DFT results

Zr3Ru2Si4 (C2/m, monoclinic), (010) facet, 8.0 Å thick / mBEEF / electronic density of states near the Fermi level (within about 0.2 eV): 0.638 states/eV per atom
Ta2Se (P4/nmm, tetragonal), ultrathin sheet, 2-layer / r²SCAN+D3(BJ)+SOC / electronic density of states near the Fermi level (within about 0.2 eV): 0.601 states/eV per atom
Nb6VPd (I4/mmm), (100) surface, 9.1 Å film / r²SCAN+SOC / electronic density of states near the Fermi level (within about 0.2 eV): 1.031 states/eV per atom
orthorhombic PtSi (Pnma), (110) surface, 6.1 Å film / HISS / electronic density of states near the Fermi level (within about 0.2 eV): 0.289 states/eV per atom
Hf2VSnS8 (P2/m, monoclinic), ultrathin sheet, 2-layer / vdW-DF-C09 / electronic density of states near the Fermi level (within about 0.2 eV): 0.347 states/eV per atom / spin polarisation near the Fermi level: 97.15 % / maximum site-projected spin moment: 1.088 Bohr magnetons
Ti3Zn2Ga (Cmmm), (100) surface, 5.9 Å film / HSE12s+SOC / electronic density of states near the Fermi level (within about 0.2 eV): 0.675 states/eV per atom
ZrMnP (Pnma), (010) surface, 7.2 Å film / DFT-r2SCAN / electronic density of states near the Fermi level (within about 0.2 eV): 0.546 states/eV per atom / spin polarisation near the Fermi level: -10.23 % / maximum site-projected spin moment: 3.866 Bohr magnetons
Nb3Cr (Fm-3m, cubic) / SOGGA / electronic density of states near the Fermi level (within about 0.2 eV): 1.220 states/eV per atom / Fermi-surface average of v_F: 4.966 10⁵ m/s
Mg2Pd3Sn3 (P63/mcm, hexagonal), (10-11) facet, 10.9 Å thick / BLYP / electronic density of states near the Fermi level (within about 0.2 eV): 0.388 states/eV per atom
MnP-type NiGe / DFT (LDA) / electronic density of states near the Fermi level (within about 0.2 eV): 0.294 states/eV per atom
V4Ni2P3 (Amm2), (010) surface, 15.7 Å film / HISS / electronic density of states near the Fermi level (within about 0.2 eV): 0.297 states/eV per atom
NpPd2Ge2 (I4/mmm), (100) surface, 8.2 Å film / DFT-HSE06 / electronic density of states near the Fermi level (within about 0.2 eV): 0.536 states/eV per atom / spin polarisation near the Fermi level: 17.01 % / maximum site-projected spin moment: 3.887 Bohr magnetons
Sc5PtAu4 (P4/mmm, tetragonal), (110) facet, 7.1 Å thick / DFT-HSE06 (remark: doubtful) / electronic density of states near the Fermi level (within about 0.2 eV): 0.630 states/eV per atom
CaIr2O6 (P-31m, trigonal), (11-20) facet, 5.2 Å thick / DFT-r2SCAN / electronic density of states near the Fermi level (within about 0.2 eV): 0.210 states/eV per atom / spin polarisation near the Fermi level: 14.13 % / maximum site-projected spin moment: 0.416 Bohr magnetons
MnAl3 (P42/mnm), (100) surface, 15.5 Å film / DFT-r2SCAN / electronic density of states near the Fermi level (within about 0.2 eV): 0.253 states/eV per atom / spin polarisation near the Fermi level: 30.63 % / maximum site-projected spin moment: 4.042 Bohr magnetons
Y4Rh2Au, (10-11) film, about 12 Å thick (on the ordered crystal's own axes), with Lu for the outermost Y / DFT-HSE06 / electronic density of states near the Fermi level (within about 0.2 eV): 0.614 states/eV per atom